Calculated properties

compound & space group & method & remark & surface energy [J/m²] \\
\hline
rhombohedral La3IrPt(10-10) slab & R3 & r2SCAN & - & 0.88 \\
orthorhombic Sr2CaP2(001) slab & Cmc2_1 & r2SCAN & may be polar & 0.75 \\
tetragonal ordered Ta0.5Nb0.5O2(101) slab & I4_1/a & r2SCAN & perhaps lowered by a distortion & 1.35 \\
tetragonal BaPd2PbAs(111) slab & P4/nmm & r2SCAN & - & 0.64 \\